Am$_{5}$S$_{6}$ (C2/m) was studied in r2SCAN+rVV10, where its shortest Am–S distance equals 2.78 Å. Within r2SCAN, BaGa$_{5}$Ir$_{2}$ (Immm) is found to have a shortest Ir–Ga distance of 2.34 Å and a shortest Ba–Ga distance of 3.57 Å. Within r2SCAN, As$_{2}$Cs$_{2}$O$_{6}$Zr (P$\bar{3}$m1) is found to have a shortest As–O distance of 1.78 Å, a shortest Zr–O distance of 2.14 Å and a shortest Cs–O distance of 3.26 Å. Br$_{6}$KPuZn (P$\bar{3}$1c) was studied in r2SCAN+U, where its shortest Zn–Br distance equals 2.64 Å, its shortest Pu–Br distance equals 2.89 Å and its shortest K–Br distance equals 3.29 Å.